Computed values

Crystal  Space group  Functional  Remark  Formation energy from the elements [eV atom⁻¹]
Sb4Al3PAs6  R3m  SevenNet-0 (machine-learned potential)  doubtful: it relaxed to a cell whose proportions differ from the given one's by over 8%  -0.14